DFT results

RhSrLiF<sub>6</sub> (space group P312)
functional: AM05
ΔE<sub>f</sub>: -2.74 eV per atom

WSc<sub>2</sub>B<sub>6</sub> (space group P6/mmm)
functional: PET-OMAD-S (machine-learned potential)
ΔE<sub>f</sub>: -0.82 eV per atom

Rh<sub>6</sub>Lu<sub>2</sub>YCa<sub>3</sub> (space group Cmmm)
functional: HSE06 hybrid DFT
ΔE<sub>f</sub>: -0.80 eV per atom

Sn<sub>5</sub>Al<sub>6</sub> (space group R-3c)
functional: r2SCAN meta-GGA
ΔE<sub>f</sub>: 0.15 eV per atom

Ga<sub>2</sub>InPAs<sub>2</sub> (space group Cm)
functional: DFT-LDA
ΔE<sub>f</sub>: -0.29 eV per atom

AlGaCu (space group P4/nmm)
functional: optB86b-vdW
ΔE<sub>f</sub>: -0.14 eV per atom

La<sub>2</sub>C<sub>2</sub>P<sub>4</sub>ClF (space group Pm)
functional: PET-MAD-S 1.6 (machine-learned potential)
ΔE<sub>f</sub>: -0.96 eV per atom

BeZnGe2Sb4 (space group I-4)
functional: SevenNet-l3i5 (machine-learned potential)
ΔE<sub>f</sub>: 0.04 eV per atom

AgCuTl2Te4 (space group I-4)
functional: PET-MAD-S 1.6 (machine-learned potential)
ΔE<sub>f</sub>: -0.19 eV per atom

GaInMg<sub>5</sub> (space group P4/mmm)
functional: SevenNet-0 (machine-learned potential)
ΔE<sub>f</sub>: -0.06 eV per atom

MoK<sub>2</sub>Br<sub>6</sub> (space group R-3)
functional: TM
remark: doubtful: it includes the strain energy of another functional's geometry
ΔE<sub>f</sub>: -1.31 eV per atom

Ga<sub>4</sub>NP<sub>2</sub>Sb (space group P3m1)
functional: GGA-PBEsol
ΔE<sub>f</sub>: -0.10 eV per atom

Ta2NbPtS8 (space group Pmm2)
functional: HSE06+D3(BJ)
ΔE<sub>f</sub>: -0.98 eV per atom

CuAgBi2O4 (space group C2/m)
functional: HSE06 hybrid DFT
ΔE<sub>f</sub>: -0.77 eV per atom

RuLa<sub>2</sub>Ca (space group P4/mmm)
functional: LAK
ΔE<sub>f</sub>: -0.16 eV per atom

Rb2KTlCl4 (space group P2/m)
functional: HSE06 hybrid DFT
ΔE<sub>f</sub>: -1.83 eV per atom